Computed values

| Crystal | Space group | System | Functional | Remark | Result |
|---|---|---|---|---|---|
| 2H-WSe2 | - | Ti incorporated on the W sublattice, spin-polarized, total moment 0 μB at charge state 0 and 1 μB at charge state -1 | DFT (r2SCAN) | the spin is unsure | mass-weighted displacement ΔQ between the charge states (0/-1) 0.39 amu^½ Å; largest displacement of an atom between the charge states (0/-1) 0.01 Å |
| TaN | P-62m | vacancy-mediated migration of Fe, replacing tantalum, with a tantalum-site vacancy as its partner | optB86b-vdW on r2SCAN geometries | the same calculation in r2SCAN missed its lab check; may not be converged with the cell's size | activation energy of diffusion at a fixed vacancy concentration 3.76 eV |
| Aurivillius-phase SrBi2Ta2O9 | Cmc21 | Mo incorporated on the Ta sublattice | r2SCAN with HSE06 band edges | - | zero phonon line (hole capture at charge 0) 2.66 eV; relaxation energy (hole capture at charge 0) 0.84 eV; mean phonon energy (hole capture at charge 0) 84 meV; lower bound on the Huang Rhys factor (hole capture at charge 0) 10.0; classical barrier to nonradiative capture (hole capture at charge 0) 0.99 eV; emission width at 300 K (hole capture at charge 0) 0.65 eV |
| Se-substituted cubic BN (F-43m) ([Se] = 5.3×10²¹ cm⁻³, 6.25% of N sites) | - | non-SOC calculation, ordered array of neutral impurities, host at its undoped r2SCAN lattice constants | HSE06 on r2SCAN geometries | not checked against measurements | dopant scattering potential for electrons (rms matrix element times cell volume, between states 1.74 Å⁻¹ apart and 0.00 eV from the band edge) 57 eV Å³ |
| Hf on Si's site near the interface of SiO2 on Si0.75Ge0.25(001) strained to Si | - | 1.4 Å into the amorphous SiO2 from interface 1, at a site bonded to 4 O | hybrid DFT (HSE06) | one site in one model | net spin moment (charge state 0) 0.00 μB; length of the Hf atom's shortest bond, to O (charge state 0) 1.907 Å; intrinsic atomic orbital (IAO) charge of the Hf atom (charge state 0) 1.66 e |
| fluorinated monoclinic ZrO2(001) surface bearing 7.5 bridging F/nm², after 1.9 O/nm² were each substituted by 2 F | - | removal of one surface atom as ZrF4(g), surface unit cell of 1.07 nm² | RPBE//r2SCAN+rVV10 | not checked against measurements; a rebuilt layer, which a real surface needn't reach; an upper bound | removal energy (at the easiest site found, with any ligands taken from the surface) 1.79 eV |
| CdS | P63mc | wurtzite structure, in tension along [2-1-10], other stresses relaxed | DFT (r2SCAN) | - | lowest phonon frequency (over a small supercell's wavevectors without the translations, negative if imaginary, at 17.5% tensile strain) 0.96 THz |
| bare Pt(111) | - | surface Pt atom (bonded to 9 Pt, and to C of the adsorbate; 0.2 Å above the adsorbate-free surface's top heavy atom) beside the adsorbed product of the step AlMe2* → AlMe* + Me* (earlier: AlMe3 monomer dissociates at its bond to Me), coverage 0.94 per nm² | PBEsol ΔSCF on r2SCAN+rVV10 geometries | its lab check passed, but had no case like this; one Me had left the Al atom beforehand, which the equation doesn't show; the program warned about the relaxation's electronic state; the product may have lower forms | core-level Pt 4f7/2 binding energy (from the Fermi level, calibrated to one measured line) 71.29 eV; core-level Pt 4f7/2 binding-energy shift (relative to the substrate's own line) 0.23 eV |
| (2×1)-reconstructed Si(100) surface with each dimer capped by one OH and one H and all OH on the same side of the row | - | band of the Hf-N stretch of N bonded to two C and Hf (3 modes per cell) at the reacting site after the step O-H* + Hf(NEtMe)4 → O-Hf(NEtMe)3* + HNEtMe, 1.2 nm² supercell | rev-vdW-DF2 | the product may have lower forms | mean length of the stretching bonds 2.045 Å |
| (110) surface of tungsten with a 2×1 superstructure of oxygen in threefold hollows at half-monolayer coverage | - | O atom (in OH; bonded to H, and to 3 W of the surface) of the adsorbed product of the step H2O → OH* + H* (H2O dissociates at a bond to H), adsorbed at an areal density of 0.88/nm² | r2SCAN ΔSCF on r2SCAN+rVV10 geometries | not checked against measurements; the product may have lower forms | core-level O 1s binding-energy shift (relative to O bonded to 2 H in gaseous H2O, after adding the adsorbate-free surface's work function) -2.37 eV; initial-state part of the O 1s shift (relative to O bonded to 2 H in gaseous H2O, after adding the adsorbate-free surface's work function) 2.47 eV; final-state (screening) part of the O 1s shift (relative to O bonded to 2 H in gaseous H2O, after adding the adsorbate-free surface's work function) -4.84 eV |
| BP (F-43m) with Se on 3.12% of the P sites (1.3×10²¹ cm⁻³) | - | periodic array of neutral dopants, at the undoped r2SCAN lattice, no spin-orbit coupling | DFT (r2SCAN) | not checked against measurements | number of free electrons per dopant 1 |
| bare Ta(110) | - | ordered monolayer of the alkyne C8H6 (R-C≡CH → RCC* + ½ H2, R = phenyl), 4.35 molecules per nm², 2 per cell | rev-vdW-DF2 | not checked against measurements | reaction energy per molecule (from the uncoated surface and the gas, negative if favourable) -4.23 eV; reaction energy per area (from the uncoated surface and the gas, negative if favourable) -18.4 eV/nm²; work function of the uncoated surface 4.98 eV |
| (001)-oriented polar orthorhombic Hf0.5Zr0.5O2 film (space group Pca2_1) between two short-circuited RuAl(110) electrodes | - | 8 cation planes thick, ordered alloy, CsCl-type RuAl strained to fit the film, abrupt single-domain model, polarization counted from cubic fluorite, with 1/2 O removed and 1/2 N added for each outermost cation at its top interface, polarized toward the top interface | HSE06 band edges on the r2SCAN+rVV10 line-up | this method missed its lab check | electron barrier (interface that the polarization points away from) 2.05 eV; electron barrier (interface that the polarization points toward) 2.08 eV; hole barrier (interface that the polarization points away from) 3.72 eV; hole barrier (interface that the polarization points toward) 3.69 eV |
| MoSi2 | I4/mmm | S hopping between interstitial positions, in the (001) plane, along the fastest direction, H2S and H2 at 1 bar each, hypothetical dilute solid solution with no compound phases | r2SCAN+rVV10 + harmonic transition-state theory on rescaled r2SCAN geometries and vibrations | not checked against measurements | log10 of the permeability in atoms/(m s) (100 °C) -83.5; log10 of the permeability in atoms/(m s) (400 °C) -37.6; log10 of the permeability in atoms/(m s) (800 °C) -16.2 |
| wurtzite AlN with Zn on 16.7% of the cation sites and Si on 16.7% of the cation sites | - | (0001) film at 0% biaxial strain, one quasi-random Al32Zn8Si8N48 cell, uniform polarization reversal through the layered hexagonal structure | DFT (r2SCAN) | not checked against measurements | switching barrier 511.0 meV per formula unit; energy of the reversed state relative to the start, with the dopants left in place 0.1 meV per formula unit; spontaneous polarization (half the charge switched along c) 137.7 μC/cm² |
| H_i in a-In-Ga-Mg-O (In:Ga:Mg = 1:1:1) | - | two H–In bonds (1.86 Å, 2.29 Å), first O neighbour of H at 2.43 Å, defect in the -1 charge state | DFT (r2SCAN) | a learned potential made the glass; this method's wavenumbers just missed their lab check | highest harmonic wavenumber of H 1395 cm-1; Bader charge of H -0.49 e |
| wurtzite BeO | P63mc | O vacancy, net spin moment: 1 μB for charge -3, 0 μB for charge -4, metastable defect configuration for charge -3 | DD-r2SCAN | one charge is never the lowest (negative U); the same atoms are lower as another defect; an unsure charge correction | mass-weighted displacement ΔQ between the charge states (-3/-4) 2.58 amu^½ Å; largest displacement of an atom between the charge states (-3/-4) 0.72 Å |
| isolated Co adatom on the clean p(2×2) buckled-dimer Ge(100) surface | - | with any surface reaction taken into account | DFT (PBEsol) | the same calculation in r2SCAN+rVV10 missed its lab check; may include a change of the surface itself; an atom lies within the surface; it reacts with the surface, and a lower structure may well be missing | binding energy against the free atom (positive if bound) 5.64 eV |
| α-cristobalite SiO2(101) with 4.9 single silanols per nm² | - | band of the Si-O stretch of OH bonded to Si (mixed with the motion of the slab's own bonds; the higher in wavenumber of 2 such; 2 modes per cell) at the reacting site after the step O-SiMe3* + SiH2Cl2 → O-SiH2Cl* + SiMe3Cl (earlier: SiMe3(NMe2) binds at O-H and loses NMe2 as HNMe2), 1.6 nm² cell | DFT (PBEsol) | not checked against measurements; the product may have lower forms; rough, from few k-points | infrared intensity (per cell, summed over both in-plane directions) 67 km/mol |
| reaction TiI4* → TiI3* + I* on Al-terminated γ-TiAl(110) precovered with 3.7 CH3CH(CH2)CH3 per nm² | - | 1.37 nm² surface supercell | harmonic transition-state theory on r2SCAN+rVV10//rev-vdW-DF2 | the same calculation in rev-vdW-DF2 missed its lab check on clean surfaces' barriers; the surface itself rearranges; the energy of spin polarization is rev-vdW-DF2's; the layer rearranges into a higher form than its reference, and a lower one may exist; may include a further rebuilding of the surface; the slab's lower magnetic state isn't used; may be too fast, as any rise to the separated fragments isn't counted; DFT didn't follow the whole path | log10 of the reaction probability per collision from the gas (300 °C, if the layer doesn't block it) -9.7 |
| amorphous 1:3:6 indium-gallium-zinc oxide | - | O atom (bonded to 1 Ga and 2 Zn; 3.95 Å from the defect) at an O vacancy holding two H (charge +2; as one H on metal and a hydroxyl; the missing O was bonded to 2 Ga and 1 Zn; nearest metals Ga at 1.8 Å, Ga at 1.9 Å, Zn at 2.6 Å, Zn at 3.2 Å and Ga at 3.4 Å) | HSE06 on r2SCAN geometries | such values missed their lab check; a learned potential made the glass | quadrupole coupling C_Q of ¹⁷O 4.81 MHz |
| MgO | Fm-3m | N on O's site next to Na on Mg's site, charge +4, Cs symmetry, local vibrational mode: the 2nd highest of 3 | RPBE at r2SCAN's lattice | its lab check passed, but had no case like this | harmonic wavenumber 760 cm-1 |
| atomic Cl adsorbed on Al/Co-terminated CoAl(110) precovered with 14.3 Al per nm² | - | 0.91 nm² cell | rev-vdW-DF2 | - | net Bader charge on the adsorbate -0.82 e; work function change on adsorption 0.89 eV; highest harmonic wavenumber of the adsorbate 318 cm-1 |
| amorphous Al2O3 on amorphous InGaZnO4 | - | added C atom (bonded to 3 O at 1.23 to 1.32 Å; 3.3 Å into the amorphous InGaZnO4 from the interface) at C on O's site with added H (charge +7; 4.6 Å into the amorphous InGaZnO4 from the interface) in a stack | hybrid DFT (HSE06) | one small model of the interface; includes a wider rearrangement of the stack; an unsure alignment; atoms move off their sites | intrinsic-atomic-orbital (IAO) charge of C (ground state) 0.72 e |